Simulation summary

zinc-blende cadmium sulphide [F$\bar{4}$3m] by PBEsol → isotropic average of the lattice thermal conductivity tensor at 300 K in the absence of isotopic disorder 16.52 W/m-K